{"formula": "LiBi", "sg": "P4/mmm", "case": "compare: mixture", "xc": "BEEF-vdW against the same mixture relaxed again", "formation energy from competing phases (BEEF-vdW) [meV atom⁻¹]": 7}
{"formula": "BiInTe2", "sg": "R-3m", "case": "compare: mixture", "xc": "BEEF-vdW against the same mixture relaxed again", "remark": "relaxed again to a volume 10% larger than its try's", "formation energy from competing phases (BEEF-vdW) [meV atom⁻¹]": -3}
{"formula": "GaMo₂C MAX phase", "case": "compare: mixture", "xc": "BEEF-vdW against the same mixture relaxed again", "formation energy from competing phases (BEEF-vdW) [meV atom⁻¹]": 7}
{"formula": "Nb₂Cu₃O₈", "sg": "No. 2", "case": "compare: mixture", "xc": "BEEF-vdW against the same mixture relaxed again", "formation energy from competing phases (BEEF-vdW) [meV atom⁻¹]": 50}